First-principles data

formula, space group, system, functional, E_vac − E_VBM [eV]
tetragonal Ag2GeMgO4 (100), I-4, 12.5 Å film, DFT (LDA), 6.4